crystal; method; remark; migration barrier of the interstitial F (along [1-10]) [eV]; migration barrier of the interstitial F (along [11-3]) [eV]
F diffusion along the Σ11 (332)[1-10] symmetric tilt grain boundary in bcc Mo; DFT (PBEsol); the same calculation in r2SCAN missed its lab check; 2.10; 0.99